First-principles data

Cd2Se4TeZn3 (space group R3m, No. 160) by r²SCAN → cell volume per atom 26.2 Å3/atom
Al2As3In2P (space group P-4m2, No. 115) by GGA-PBEsol → cell volume per atom 24.8 Å3/atom